Relaxed structures from a DFT study of Cl on C's site at the C core of the basal 90° Shockley partial in SiC (P63mc)

They can include metastable forms and reference structures, such as a clean host or a free molecule. Learned potentials proposed many of the starting structures, and made any amorphous part.

The defect in the dipole's cell (C447ClSi448, charge +2, net moment 1 μB), relaxed in r2SCAN:
896
Lattice="19.5304 -20.1947 -1.4829 17.7455 20.1947 1.5496 0 0 12.3107" pbc="T T T"
C 7.008 -2.968 -0.076
Si 5.327 -2.274 -0.095
C 19.096 -17.972 -0.023
Si 20.885 -17.34 -0.021
C 20.983 -15.454 0.001
C 15.688 -15.423 -0.01
Si 17.458 -14.798 -0.002
Si 22.774 -14.826 0.011
C 17.499 -12.907 0.017
C 22.816 -12.928 0.031
Si 15.736 -12.272 0.016
Si 21.041 -12.286 0.027
Si 26.394 -12.317 0.05
C 10.432 -10.41 0.022
C 15.737 -10.393 0.031
C 21.054 -10.394 0.042
Si 13.965 -9.775 0.03
Si 19.273 -9.759 0.04
C 8.651 -7.95 0.004
C 13.942 -7.895 0.044
Si 10.426 -7.354 0.032
C 10.417 -5.502 0.05
C 31.805 -5.319 0.03
Si 6.937 -4.857 -0.031
Si 28.175 -4.577 0.037
C 33.723 -2.813 0.001
C 28.166 -2.604 0.002
Si 31.953 -2.15 -0.018
C 26.401 -10.403 0.054
Si 24.621 -9.75 0.052
C 19.252 -7.865 0.056
C 24.616 -7.836 0.065
C 29.97 -7.827 0.053
Si 15.7 -7.257 0.053
Si 21.024 -7.232 0.064
Si 26.398 -7.18 0.067
C 15.65 -5.374 0.072
C 20.971 -5.342 0.082
C 26.382 -5.26 0.08
Si 12.152 -4.82 0.068
Si 17.401 -4.728 0.08
Si 22.74 -4.695 0.092
C 12.106 -2.939 0.105
C 17.293 -2.836 0.099
C 22.626 -2.801 0.121
Si 10.353 -2.413 0.123
Si 15.506 -2.219 0.099
Si 20.801 -2.188 0.111
Si 26.224 -2.076 0.131
C 15.31 -0.332 0.11
C 20.587 -0.305 0.13
Si 13.514 0.288 0.128
Si 18.785 0.322 0.113
Si 24.051 0.369 0.192
C 25.844 -0.221 0.3
C 9.978 -0.58 0.396
C 8.435 -0.55 1.089
Si 4.602 0.389 1.149
C 29.615 -0.195 1.305
C 4.394 -2.918 1.437
Si 7.912 -2.38 1.431
C 2.895 -0.327 1.421
Si 31.4 0.388 1.429
Si 18.233 -17.329 1.517
C 23.662 -15.487 1.544
C 18.327 -15.442 1.535
Si 14.831 -14.773 1.532
Si 20.105 -14.81 1.542
Si 7.773 -7.36 1.535
C 7.787 -5.499 1.515
C 30.991 -2.76 1.534
Si 2.671 -2.236 1.459
Si 34.649 -2.188 1.533
Si 29.201 -2.051 1.502
C 34.865 -0.293 1.497
Si 36.656 0.335 1.512
C 4.952 2.174 1.457
C 31.583 2.276 1.502
Si 6.855 2.72 1.467
Si 33.352 2.885 1.518
Si 28.166 3.023 1.526
C 6.841 4.638 1.512
C 28.181 4.872 1.541
Si 29.949 5.455 1.54
C 12.209 9.782 1.549
Si 10.431 10.439 1.543
C 15.794 12.308 1.533
C 21.097 12.279 1.539
Si 17.575 12.923 1.531
Si 22.872 12.869 1.535
Si 12.237 12.973 1.53
C 17.63 14.82 1.513
C 22.908 14.753 1.511
Si 19.411 15.438 1.505
Si 14.086 15.482 1.508
C 19.531 17.342 1.483
Si 17.782 17.988 1.48
C 25.493 -12.961 1.58
C 14.858 -12.891 1.551
C 20.151 -12.915 1.561
Si 13.092 -12.267 1.551
Si 18.381 -12.28 1.559
Si 23.717 -12.299 1.573
C 13.089 -10.399 1.565
C 18.39 -10.394 1.575
C 23.728 -10.397 1.586
Si 11.316 -9.8 1.564
Si 16.615 -9.762 1.574
Si 21.944 -9.757 1.585
Si 27.293 -9.749 1.596
C 11.303 -7.934 1.574
C 16.59 -7.873 1.59
C 21.93 -7.855 1.6
C 27.295 -7.823 1.602
Si 13.058 -7.292 1.586
Si 18.355 -7.242 1.598
Si 23.708 -7.212 1.606
Si 29.076 -7.172 1.59
C 13.024 -5.417 1.608
C 18.299 -5.356 1.617
C 23.667 -5.314 1.625
C 29.088 -5.238 1.578
Si 9.555 -4.912 1.589
Si 14.765 -4.752 1.615
Si 20.059 -4.715 1.625
Si 30.916 -4.661 1.566
Si 25.445 -4.647 1.63
C 9.564 -3.08 1.635
C 14.677 -2.861 1.639
C 19.943 -2.823 1.647
Si 12.908 -2.26 1.643
Si 18.138 -2.202 1.643
C 10.581 2.114 1.601
C 15.955 2.204 1.632
C 21.257 2.229 1.639
C 26.432 2.391 1.637
Si 12.361 2.799 1.613
Si 17.717 2.838 1.628
Si 22.993 2.876 1.641
C 12.266 4.692 1.59
C 17.626 4.728 1.604
C 22.928 4.762 1.608
Si 8.647 5.292 1.555
Si 14.047 5.344 1.592
Si 19.39 5.364 1.603
Si 24.669 5.432 1.595
C 8.642 7.217 1.552
C 14.004 7.247 1.573
C 19.345 7.258 1.582
C 24.647 7.304 1.577
C 29.957 7.324 1.559
Si 12.216 7.873 1.564
Si 17.565 7.878 1.576
Si 22.873 7.891 1.579
Si 28.183 7.925 1.562
C 17.551 9.77 1.557
C 22.858 9.767 1.564
Si 15.776 10.405 1.551
Si 21.089 10.389 1.557
Si 26.402 10.379 1.564
C 25.353 -2.748 1.667
Si 23.49 -2.158 1.665
C 12.721 -0.37 1.673
C 17.938 -0.317 1.655
C 23.225 -0.28 1.717
Si 10.95 0.222 1.735
Si 16.134 0.311 1.658
Si 21.427 0.337 1.674
Si 26.623 0.545 1.881
Si 28.828 0.55 2.808
Cl 5.581 -0.405 2.937
Si 8.41 0.213 2.877
Si 6.96 -4.896 3.045
C 7.006 -3.002 2.986
Si 5.248 -2.696 3.009
C 32.227 -0.263 2.981
Si 2.028 0.33 2.977
Si 34.018 0.35 3.029
C 7.838 2.077 2.992
C 2.232 2.206 2.999
C 29.008 2.397 3.043
Si 4.037 2.825 2.997
Si 30.764 2.947 3.048
Si 5.943 5.317 3.041
Si 22.035 15.358 3.021
Si 16.761 15.458 3.048
C 16.879 17.359 3.026
C 19.096 -17.973 3.054
Si 20.884 -17.341 3.061
C 20.983 -15.455 3.078
C 15.688 -15.423 3.068
Si 17.458 -14.798 3.076
Si 22.774 -14.826 3.083
C 17.5 -12.907 3.095
C 22.816 -12.928 3.105
Si 15.736 -12.272 3.093
Si 21.041 -12.286 3.103
Si 26.394 -12.318 3.124
C 10.431 -10.408 3.1
C 15.737 -10.393 3.109
C 21.054 -10.394 3.119
C 26.4 -10.403 3.13
Si 13.965 -9.774 3.108
Si 19.273 -9.759 3.118
Si 24.621 -9.751 3.129
C 8.65 -7.943 3.085
C 13.943 -7.894 3.123
C 19.252 -7.865 3.134
C 24.616 -7.836 3.142
C 29.97 -7.827 3.13
Si 10.424 -7.344 3.113
Si 15.7 -7.256 3.132
Si 21.025 -7.232 3.141
Si 26.398 -7.18 3.144
C 10.411 -5.487 3.132
C 31.806 -5.319 3.108
Si 12.143 -4.799 3.144
Si 28.175 -4.577 3.115
C 33.724 -2.813 3.077
C 28.166 -2.604 3.08
Si 31.954 -2.15 3.059
C 34.2 2.239 3.055
Si 9.645 2.761 3.117
C 9.569 4.66 3.106
C 14.951 4.715 3.139
C 20.284 4.738 3.147
C 25.55 4.835 3.135
C 30.813 4.82 3.074
Si 11.356 5.322 3.122
Si 16.724 5.355 3.138
Si 22.038 5.381 3.143
Si 27.304 5.469 3.091
C 11.324 7.233 3.105
C 16.679 7.253 3.117
C 22.001 7.269 3.121
C 27.298 7.331 3.099
Si 9.539 7.867 3.092
Si 14.893 7.876 3.111
Si 20.224 7.879 3.118
Si 25.524 7.913 3.112
C 9.539 9.786 3.083
C 14.884 9.774 3.093
C 20.208 9.766 3.1
C 25.514 9.778 3.106
Si 13.106 10.417 3.087
Si 18.435 10.395 3.094
Si 23.74 10.381 3.1
C 13.123 12.328 3.071
C 18.449 12.293 3.074
C 23.74 12.262 3.084
Si 14.912 12.941 3.068
Si 20.221 12.896 3.072
C 14.966 14.839 3.051
C 20.265 14.791 3.052
C 15.649 -5.373 3.153
C 20.971 -5.341 3.161
C 26.382 -5.26 3.158
Si 17.399 -4.727 3.159
Si 22.74 -4.695 3.17
C 12.084 -2.908 3.174
C 17.288 -2.835 3.181
C 22.625 -2.801 3.199
Si 10.33 -2.33 3.166
Si 15.498 -2.218 3.185
Si 20.8 -2.188 3.19
Si 26.224 -2.076 3.209
C 15.285 -0.331 3.211
C 20.586 -0.305 3.209
Si 13.474 0.285 3.24
Si 18.784 0.323 3.195
C 13.266 2.178 3.176
C 18.616 2.215 3.172
C 23.872 2.26 3.187
Si 15.043 2.823 3.168
Si 20.367 2.851 3.173
Si 25.573 2.972 3.173
C 10.144 -0.431 3.254
Si 24.051 0.369 3.27
C 25.844 -0.221 3.377
C 7.742 -0.584 4.379
C 29.616 -0.195 4.382
C 2.85 -0.331 4.533
Si 31.401 0.387 4.506
C 4.933 2.176 4.535
Si 6.839 2.737 4.528
C 17.987 19.887 4.533
Si 18.233 -17.33 4.596
C 23.658 -15.467 4.622
C 18.327 -15.442 4.612
Si 14.831 -14.773 4.609
Si 20.105 -14.809 4.62
C 14.858 -12.89 4.629
C 20.152 -12.915 4.638
Si 13.092 -12.267 4.628
Si 18.382 -12.28 4.637
Si 23.716 -12.297 4.649
C 13.088 -10.399 4.643
Si 11.315 -9.799 4.641
C 11.302 -7.933 4.649
Si 7.774 -7.351 4.621
C 7.781 -5.483 4.609
Si 30.916 -4.661 4.644
C 4.384 -2.926 4.585
C 30.992 -2.76 4.611
Si 7.804 -2.407 4.569
Si 2.66 -2.241 4.559
Si 34.649 -2.188 4.611
Si 29.201 -2.051 4.58
C 34.864 -0.294 4.573
Si 36.655 0.334 4.591
C 31.584 2.276 4.579
Si 33.353 2.885 4.595
Si 28.166 3.023 4.603
C 6.834 4.648 4.571
C 28.181 4.872 4.619
Si 8.645 5.289 4.633
Si 29.949 5.455 4.618
C 8.641 7.215 4.63
C 29.956 7.325 4.637
Si 12.214 7.87 4.645
Si 28.183 7.926 4.64
C 12.209 9.78 4.629
C 17.55 9.768 4.635
C 22.858 9.768 4.642
Si 10.43 10.438 4.622
Si 15.775 10.405 4.629
Si 21.089 10.388 4.636
Si 26.402 10.383 4.644
C 15.794 12.308 4.611
C 21.096 12.282 4.617
Si 17.574 12.922 4.61
Si 22.868 12.87 4.618
Si 12.237 12.973 4.608
C 17.631 14.82 4.591
C 22.899 14.776 4.599
Si 19.413 15.433 4.589
Si 14.086 15.482 4.586
C 19.535 17.344 4.562
Si 17.781 17.989 4.559
C 25.493 -12.956 4.655
C 18.39 -10.394 4.653
C 23.727 -10.396 4.663
Si 16.615 -9.762 4.652
Si 21.944 -9.756 4.662
Si 27.292 -9.75 4.673
C 16.59 -7.873 4.668
C 21.93 -7.854 4.678
C 27.295 -7.823 4.679
Si 13.056 -7.287 4.661
Si 18.355 -7.242 4.675
Si 23.708 -7.212 4.684
Si 29.076 -7.173 4.668
C 13.017 -5.409 4.682
C 18.299 -5.355 4.695
C 23.667 -5.314 4.703
C 29.089 -5.239 4.655
Si 9.543 -4.87 4.659
Si 14.757 -4.747 4.693
Si 20.058 -4.715 4.703
Si 25.445 -4.648 4.708
C 9.529 -2.999 4.69
C 14.654 -2.853 4.718
C 19.941 -2.822 4.726
C 25.353 -2.748 4.745
Si 12.872 -2.25 4.73
Si 18.136 -2.201 4.722
Si 23.491 -2.158 4.743
C 17.934 -0.315 4.736
Si 16.127 0.311 4.744
C 10.535 2.117 4.71
C 15.952 2.204 4.713
C 21.257 2.229 4.717
C 26.433 2.391 4.714
Si 12.335 2.783 4.71
Si 17.716 2.838 4.707
Si 22.994 2.876 4.719
C 12.255 4.682 4.671
C 17.625 4.727 4.682
C 22.928 4.762 4.686
Si 14.039 5.338 4.673
Si 19.389 5.364 4.681
Si 24.669 5.432 4.673
C 14 7.243 4.652
C 19.345 7.257 4.659
C 24.647 7.304 4.655
Si 17.564 7.876 4.654
Si 22.873 7.892 4.657
C 12.588 -0.369 4.804
C 23.225 -0.28 4.794
Si 21.427 0.338 4.752
Si 4.521 0.397 4.775
Si 10.722 0.22 4.866
Si 26.624 0.546 4.958
Si 7.301 0.231 5.947
Si 28.828 0.55 5.885
C 19.094 -17.972 6.134
Si 20.884 -17.339 6.146
C 15.688 -15.423 6.145
Si 6.918 -4.875 6.143
C 6.962 -3.008 6.107
Si 5.285 -2.288 6.116
Si 31.954 -2.15 6.137
C 5.473 -0.376 6.086
C 32.228 -0.263 6.059
Si 1.992 0.323 6.101
Si 34.019 0.35 6.108
C 7.659 2.098 6.086
C 2.229 2.208 6.082
C 34.2 2.239 6.132
C 29.008 2.397 6.121
Si 4.038 2.856 6.105
Si 30.764 2.947 6.125
Si 5.941 5.327 6.116
C 13.123 12.328 6.149
Si 14.912 12.941 6.147
C 14.966 14.839 6.128
C 20.263 14.789 6.136
Si 16.76 15.458 6.127
C 16.879 17.359 6.104
C 20.983 -15.452 6.157
Si 17.459 -14.798 6.154
Si 22.772 -14.819 6.169
C 17.5 -12.907 6.172
C 22.816 -12.922 6.185
Si 15.736 -12.272 6.171
Si 21.041 -12.284 6.181
Si 26.393 -12.317 6.203
C 10.431 -10.409 6.176
C 15.737 -10.393 6.186
C 21.053 -10.393 6.197
C 26.4 -10.402 6.208
Si 13.964 -9.773 6.184
Si 19.273 -9.759 6.196
Si 24.62 -9.75 6.206
C 8.649 -7.945 6.163
C 13.941 -7.892 6.198
C 19.252 -7.864 6.212
C 24.616 -7.835 6.22
C 29.97 -7.828 6.208
Si 10.419 -7.34 6.182
Si 15.699 -7.255 6.208
Si 21.024 -7.232 6.219
Si 26.398 -7.18 6.222
C 10.402 -5.479 6.197
C 15.646 -5.371 6.228
C 20.971 -5.341 6.238
C 26.383 -5.26 6.235
C 31.805 -5.319 6.186
Si 12.137 -4.803 6.223
Si 17.396 -4.726 6.236
Si 22.74 -4.695 6.247
Si 28.176 -4.577 6.192
C 33.724 -2.813 6.155
C 28.167 -2.604 6.157
C 18.617 2.216 6.25
Si 9.555 2.688 6.212
Si 15.037 2.821 6.247
C 9.53 4.62 6.19
C 14.947 4.712 6.218
C 20.284 4.738 6.224
C 25.55 4.835 6.212
C 30.813 4.82 6.152
Si 11.332 5.298 6.202
Si 16.722 5.353 6.216
Si 22.038 5.381 6.22
Si 27.304 5.469 6.168
C 11.315 7.219 6.183
C 16.677 7.252 6.196
C 22.001 7.268 6.199
C 27.298 7.332 6.177
Si 9.536 7.865 6.171
Si 14.891 7.873 6.189
Si 20.224 7.879 6.195
Si 25.524 7.914 6.19
C 9.538 9.785 6.16
C 14.883 9.772 6.171
C 20.207 9.765 6.177
C 25.514 9.779 6.183
Si 13.105 10.417 6.165
Si 18.435 10.394 6.172
Si 23.741 10.382 6.178
C 18.447 12.292 6.152
C 23.74 12.264 6.162
Si 20.219 12.895 6.155
Si 22.033 15.353 6.164
C 12.067 -2.916 6.257
C 17.281 -2.833 6.257
C 22.626 -2.801 6.276
Si 10.302 -2.374 6.281
Si 15.488 -2.216 6.261
Si 20.801 -2.188 6.267
Si 26.225 -2.076 6.286
C 15.262 -0.33 6.285
C 20.586 -0.304 6.286
Si 13.436 0.282 6.322
Si 18.784 0.323 6.272
Si 24.053 0.369 6.347
C 13.26 2.175 6.258
C 23.872 2.26 6.264
Si 20.368 2.851 6.25
Si 25.573 2.972 6.251
C 9.851 -0.545 6.539
C 25.846 -0.221 6.455
C 8.252 -0.559 7.273
C 29.615 -0.195 7.459
C 4.398 -2.893 7.642
Si 7.872 -2.396 7.61
Si 2.674 -2.226 7.641
C 2.867 -0.324 7.619
Si 4.667 0.301 7.634
Si 31.401 0.387 7.584
C 4.916 2.186 7.625
Si 6.769 2.782 7.624
Si 17.776 17.986 7.644
C 17.963 19.885 7.621
Si 18.232 -17.328 7.674
C 23.655 -15.469 7.705
C 18.327 -15.44 7.691
Si 14.831 -14.773 7.687
Si 20.105 -14.807 7.699
C 14.858 -12.89 7.706
C 20.152 -12.913 7.717
C 25.49 -12.948 7.738
Si 13.092 -12.266 7.706
Si 18.382 -12.28 7.715
Si 23.714 -12.292 7.729
C 13.088 -10.398 7.719
C 18.389 -10.393 7.73
C 23.726 -10.392 7.742
Si 11.314 -9.798 7.716
Si 16.614 -9.762 7.729
Si 21.943 -9.755 7.74
C 11.3 -7.931 7.722
C 16.59 -7.873 7.744
Si 7.768 -7.356 7.699
Si 13.056 -7.29 7.737
Si 29.076 -7.173 7.746
C 7.776 -5.497 7.684
C 29.088 -5.239 7.733
Si 9.541 -4.908 7.745
Si 30.916 -4.661 7.721
C 30.991 -2.76 7.689
Si 34.648 -2.188 7.691
Si 29.201 -2.051 7.657
C 34.859 -0.293 7.656
Si 36.647 0.334 7.68
C 31.583 2.276 7.656
Si 33.353 2.885 7.673
Si 28.167 3.023 7.681
C 6.818 4.678 7.661
C 12.245 4.673 7.748
C 28.181 4.872 7.696
Si 8.634 5.288 7.714
Si 14.032 5.333 7.749
Si 24.669 5.432 7.75
Si 29.949 5.455 7.695
C 8.64 7.216 7.708
C 13.997 7.24 7.729
C 19.345 7.257 7.737
C 24.648 7.304 7.732
C 29.956 7.325 7.714
Si 12.209 7.865 7.721
Si 17.563 7.876 7.732
Si 22.874 7.892 7.734
Si 28.183 7.925 7.717
C 12.207 9.777 7.705
C 17.55 9.768 7.714
C 22.858 9.768 7.719
Si 10.43 10.437 7.699
Si 15.775 10.404 7.707
Si 21.087 10.386 7.715
Si 26.401 10.382 7.721
C 15.793 12.307 7.689
C 21.093 12.275 7.696
Si 17.573 12.922 7.689
Si 22.866 12.863 7.704
Si 12.236 12.973 7.685
C 22.894 14.74 7.691
C 17.628 14.819 7.671
Si 19.409 15.435 7.676
Si 14.086 15.482 7.664
C 19.526 17.34 7.65
Si 27.292 -9.75 7.751
C 21.929 -7.854 7.755
C 27.294 -7.823 7.757
Si 18.355 -7.242 7.752
Si 23.708 -7.212 7.762
C 13.017 -5.415 7.757
C 18.298 -5.355 7.771
C 23.667 -5.314 7.78
Si 14.755 -4.748 7.769
Si 20.058 -4.714 7.78
Si 25.446 -4.648 7.785
C 9.547 -3.073 7.796
C 14.65 -2.854 7.795
C 19.94 -2.822 7.802
C 25.354 -2.748 7.822
Si 12.866 -2.255 7.808
Si 18.134 -2.201 7.797
Si 23.492 -2.158 7.82
C 17.931 -0.315 7.809
Si 16.121 0.311 7.814
Si 21.43 0.338 7.828
C 10.515 2.09 7.786
C 15.952 2.203 7.787
C 21.258 2.229 7.794
C 26.433 2.391 7.792
Si 12.319 2.773 7.783
Si 17.716 2.838 7.783
Si 22.995 2.876 7.796
C 17.625 4.727 7.759
C 22.928 4.762 7.763
Si 19.389 5.364 7.758
C 12.567 -0.373 7.881
C 23.227 -0.28 7.871
Si 10.693 0.193 7.992
Si 26.624 0.545 8.037
Si 7.487 0.213 8.926
Si 28.828 0.55 8.963
C 5.6 -0.37 9.077
C 32.224 -0.263 9.138
C 7.683 2.105 9.137
C 19.094 -17.97 9.213
Si 20.885 -17.337 9.215
C 15.688 -15.422 9.223
C 20.982 -15.45 9.236
Si 17.458 -14.797 9.232
Si 22.772 -14.818 9.242
C 17.5 -12.906 9.25
Si 15.736 -12.272 9.248
C 8.649 -7.949 9.24
Si 6.93 -4.859 9.207
C 6.998 -2.981 9.162
C 33.722 -2.813 9.234
C 28.167 -2.604 9.235
Si 5.317 -2.268 9.157
Si 31.953 -2.15 9.215
Si 2.024 0.323 9.154
Si 34.014 0.35 9.187
C 2.227 2.212 9.163
C 34.199 2.24 9.211
C 29.008 2.397 9.198
Si 4.039 2.84 9.164
Si 30.764 2.946 9.203
C 30.813 4.82 9.229
Si 5.931 5.338 9.202
Si 27.304 5.469 9.246
Si 9.536 7.866 9.248
C 9.538 9.786 9.238
C 14.883 9.772 9.248
Si 13.105 10.416 9.241
Si 18.436 10.397 9.249
C 13.122 12.327 9.227
C 18.451 12.295 9.23
C 23.74 12.254 9.242
Si 14.912 12.941 9.224
Si 20.224 12.904 9.232
C 14.964 14.838 9.207
C 20.272 14.798 9.214
Si 22.048 15.4 9.221
Si 16.759 15.458 9.207
C 16.876 17.358 9.186
C 22.816 -12.922 9.264
Si 21.041 -12.283 9.26
Si 26.393 -12.316 9.284
C 10.432 -10.409 9.253
C 15.737 -10.393 9.264
C 21.053 -10.393 9.275
C 26.4 -10.402 9.288
Si 13.964 -9.774 9.261
Si 19.273 -9.759 9.273
Si 24.62 -9.75 9.285
C 13.942 -7.895 9.274
C 19.252 -7.864 9.289
C 24.616 -7.835 9.298
C 29.97 -7.827 9.285
Si 10.423 -7.352 9.264
Si 15.699 -7.256 9.285
Si 21.024 -7.232 9.296
Si 26.398 -7.18 9.3
C 10.41 -5.5 9.281
C 15.647 -5.372 9.304
C 20.971 -5.341 9.315
C 26.383 -5.26 9.313
C 31.805 -5.319 9.263
Si 12.143 -4.815 9.302
Si 17.397 -4.727 9.312
Si 22.741 -4.695 9.325
Si 28.175 -4.577 9.27
C 12.083 -2.928 9.341
C 17.284 -2.834 9.332
Si 15.491 -2.217 9.334
Si 20.802 -2.188 9.343
Si 18.788 0.323 9.344
C 13.26 2.173 9.328
C 18.619 2.216 9.325
C 23.872 2.26 9.342
Si 9.559 2.697 9.284
Si 15.037 2.82 9.319
Si 20.369 2.851 9.327
Si 25.573 2.972 9.329
C 9.534 4.625 9.268
C 14.946 4.711 9.293
C 20.285 4.738 9.301
C 25.55 4.834 9.29
Si 11.332 5.3 9.279
Si 16.721 5.353 9.293
Si 22.039 5.381 9.298
C 11.315 7.22 9.261
C 16.677 7.252 9.273
C 22.001 7.268 9.276
C 27.299 7.331 9.254
Si 14.89 7.873 9.266
Si 20.224 7.879 9.273
Si 25.524 7.912 9.267
C 20.207 9.764 9.256
C 25.514 9.776 9.261
Si 23.741 10.378 9.257
C 22.626 -2.801 9.353
Si 10.322 -2.403 9.365
Si 26.225 -2.076 9.364
C 15.267 -0.331 9.356
C 20.589 -0.304 9.361
Si 13.441 0.281 9.39
Si 24.052 0.369 9.425
C 25.845 -0.221 9.533
C 9.897 -0.569 9.651
C 8.308 -0.556 10.346
C 29.614 -0.195 10.538
Si 4.745 0.294 10.61
C 4.419 -2.883 10.704
Si 7.896 -2.389 10.674
Si 2.691 -2.224 10.701
Si 29.201 -2.051 10.735
C 2.914 -0.323 10.672
C 34.859 -0.293 10.732
Si 36.648 0.335 10.747
Si 31.399 0.387 10.662
C 4.938 2.181 10.688
C 31.583 2.276 10.735
Si 6.789 2.772 10.686
C 6.826 4.672 10.736
C 17.63 14.819 10.748
Si 19.414 15.44 10.748
Si 14.085 15.482 10.742
C 19.528 17.341 10.728
Si 17.782 17.99 10.722
C 17.974 19.888 10.701
Si 18.232 -17.328 10.751
C 23.661 -15.47 10.781
C 18.326 -15.44 10.769
Si 14.831 -14.773 10.765
Si 20.104 -14.807 10.776
C 25.494 -12.959 10.819
C 14.858 -12.891 10.784
C 20.151 -12.914 10.795
Si 13.093 -12.267 10.784
Si 18.381 -12.28 10.793
Si 23.717 -12.298 10.808
C 13.09 -10.4 10.798
C 18.389 -10.394 10.808
C 23.728 -10.396 10.82
Si 11.316 -9.802 10.795
Si 16.614 -9.762 10.806
Si 21.944 -9.756 10.818
Si 27.292 -9.749 10.829
C 11.304 -7.939 10.803
C 16.59 -7.873 10.822
C 21.93 -7.855 10.833
C 27.295 -7.823 10.835
Si 7.769 -7.354 10.772
Si 13.059 -7.295 10.816
Si 18.355 -7.242 10.83
Si 23.708 -7.212 10.84
Si 29.076 -7.172 10.823
C 7.778 -5.492 10.757
C 13.024 -5.422 10.835
C 18.299 -5.356 10.848
C 29.088 -5.238 10.811
Si 9.547 -4.917 10.824
Si 14.76 -4.751 10.847
Si 30.916 -4.661 10.799
C 30.991 -2.76 10.767
Si 34.647 -2.187 10.767
Si 33.352 2.885 10.751
Si 28.167 3.023 10.759
C 12.251 4.676 10.824
C 17.627 4.728 10.836
C 22.928 4.762 10.841
C 28.181 4.872 10.774
Si 8.638 5.291 10.79
Si 14.036 5.336 10.826
Si 19.39 5.364 10.835
Si 24.669 5.431 10.828
Si 29.949 5.455 10.773
C 8.641 7.217 10.786
C 13.999 7.242 10.807
C 19.345 7.258 10.814
C 24.647 7.303 10.81
C 29.957 7.325 10.792
Si 12.211 7.867 10.797
Si 17.565 7.878 10.809
Si 22.873 7.89 10.812
Si 28.183 7.925 10.794
C 12.208 9.778 10.782
C 17.551 9.77 10.79
C 22.858 9.765 10.797
Si 10.43 10.438 10.776
Si 15.776 10.405 10.784
Si 21.089 10.389 10.791
Si 26.401 10.38 10.799
C 15.794 12.308 10.766
C 21.097 12.279 10.773
Si 17.575 12.924 10.766
Si 22.869 12.875 10.775
Si 12.236 12.973 10.763
C 22.902 14.757 10.756
C 23.667 -5.314 10.858
Si 20.059 -4.715 10.857
Si 25.445 -4.647 10.863
C 9.559 -3.085 10.879
C 14.664 -2.858 10.872
C 19.943 -2.823 10.878
C 25.353 -2.748 10.9
Si 12.886 -2.26 10.885
Si 18.139 -2.202 10.872
Si 23.491 -2.158 10.898
C 17.943 -0.316 10.88
C 23.225 -0.28 10.949
Si 16.141 0.311 10.88
Si 21.428 0.337 10.906
C 10.532 2.087 10.855
C 15.959 2.204 10.859
C 21.257 2.229 10.872
C 26.432 2.391 10.87
Si 12.331 2.776 10.855
Si 17.719 2.839 10.858
Si 22.994 2.876 10.874
C 12.606 -0.373 10.956
Si 10.743 0.186 11.073
Si 26.623 0.546 11.115
Si 7.55 0.225 12.01
Si 28.827 0.55 12.041
C 5.627 -0.37 12.139
C 32.225 -0.263 12.216
Si 2.018 0.324 12.189
C 7.714 2.104 12.206
C 2.237 2.21 12.234
Si 4.049 2.852 12.214
Si 34.016 0.351 12.264
C 34.199 2.24 12.289
C 29.008 2.397 12.276
Si 30.764 2.947 12.281
C 9.544 4.632 12.341
C 30.813 4.82 12.307
Si 5.945 5.321 12.283
Si 27.304 5.469 12.323
C 11.318 7.225 12.339
C 16.679 7.254 12.35
C 27.299 7.331 12.332
Si 9.537 7.868 12.324
Si 14.894 7.876 12.342
Si 25.524 7.912 12.345
C 9.538 9.787 12.316
C 14.884 9.774 12.325
C 20.208 9.766 12.333
C 25.514 9.774 12.338
Si 13.106 10.418 12.318
Si 18.437 10.398 12.326
Si 23.741 10.379 12.332
C 13.122 12.328 12.304
C 18.453 12.296 12.308
C 23.741 12.255 12.315
Si 14.912 12.941 12.301
Si 20.227 12.907 12.307
C 14.964 14.838 12.284
C 20.279 14.801 12.288
Si 22.057 15.407 12.281
Si 16.759 15.458 12.281
C 16.875 17.358 12.261
C 13.283 2.179 12.396
C 18.617 2.215 12.403
C 23.872 2.26 12.42
Si 9.593 2.709 12.351
Si 15.051 2.827 12.393
Si 20.368 2.85 12.405
Si 25.573 2.972 12.406
C 14.954 4.717 12.369
C 20.284 4.738 12.379
C 25.55 4.834 12.368
Si 11.341 5.307 12.355
Si 16.726 5.357 12.369
Si 22.038 5.38 12.376
C 22.001 7.268 12.354
Si 20.225 7.879 12.351
C 17.978 19.887 13.766
